SCAN+rVV10 run on Y3Al4Ge2 (P-62m) finished: average volume per atom = 20.0 Å3/atom